Computed values

HSE06 on r2SCAN geometries gives an O atom (bonded to 3 Zn; 2.68 Å from the defect) at an O vacancy (charge +2; the missing O was bonded to 1 Ga and 3 Zn; nearest metals Zn at 2.2 Å, Ga at 2.5 Å, Zn at 2.6 Å, Zn at 2.7 Å and Zn at 3.4 Å) in amorphous In-Ga-Zn oxide (In:Ga:Zn = 1:3:6) (remark: such values missed their lab check; a learned potential made the glass) a C_Q (e²qQ/h) of ¹⁷O of 4.48 MHz. LAK on r2SCAN geometries gives an O atom (bonded to 2 In and 1 Zn; 3.02 Å from the defect) at an O vacancy holding two H (charge +2; as one H on metal and a hydroxyl; the missing O was bonded to 4 In and 1 Zn; nearest metals Zn at 2.0 Å, In at 2.3 Å, In at 2.6 Å, In at 2.7 Å and In at 2.8 Å) in amorphous In-Zn oxide (In:Zn = 5:1) (remark: such values missed their lab check; a learned potential made the glass) a C_Q (e²qQ/h) of ¹⁷O of 4.55 MHz. LAK on r2SCAN geometries predicts that an O atom (bonded to 4 In at 2.10 to 2.22 Å) in In-Zn-O in the amorphous phase (In:Zn at. ratio 1:1) (defect-free, quenched sample 1) (remark: such values missed their lab check; a learned potential made the glass) has a C_Q (e²qQ/h) of ¹⁷O of -1.52 MHz. LAK on r2SCAN geometries gives an O atom (bonded to 1 In and 2 Zn at 1.97 to 2.09 Å) in amorphous In-Ga-Zn oxide (In:Ga:Zn = 5:1:6) (defect-free, quenched sample 3) (remark: such values missed their lab check; a learned potential made the glass; the sign means little, as η is near 1) a C_Q (e²qQ/h) of ¹⁷O of 2.33 MHz. LAK on r2SCAN geometries gives an O atom (bonded to 1 In and 2 Ga at 1.86 to 2.43 Å) in amorphous In-Ga oxide (In:Ga = 3:1) (defect-free, quenched sample 2) (remark: such values missed their lab check; a learned potential made the glass) a C_Q (e²qQ/h) of ¹⁷O of 4.69 MHz. r2SCAN with semicore states predicts that an O atom (bonded to 2 Ga and 1 Zn at 1.85 to 1.94 Å) in amorphous Ga-Zn oxide (Ga:Zn = 2:1) (defect-free, quenched sample 1) (remark: such values missed their lab check; a learned potential made the glass) has a C_Q (e²qQ/h) of ¹⁷O of 5.72 MHz. HSE06 on r2SCAN geometries gives an O atom (bonded to 2 Ga and 1 Zn at 1.79 to 1.94 Å) in amorphous InGaZnO_x (In/Ga/Zn molar ratio 5/1/3) (defect-free, quenched sample 4) (remark: such values missed their lab check; a learned potential made the glass) a C_Q (e²qQ/h) of ¹⁷O of 6.06 MHz. HSE06 on r2SCAN geometries predicts that an O atom (bonded to 2 Ga and 1 Zn; 3.85 Å from the defect) at interstitial H (charge -1; as a hydroxyl; nearest metals Ga at 2.4 Å, In at 2.6 Å, In at 2.7 Å, Ga at 2.7 Å and Ga at 2.9 Å) in low-density a-InGaZnO₄ model with ρ = 5.53 g·cm⁻³ (remark: such values missed their lab check; a learned potential made the glass; metals trap two of the electrons, and in HSE06 such forms are almost never as stable as charge +1) has a C_Q (e²qQ/h) of ¹⁷O of 6.17 MHz.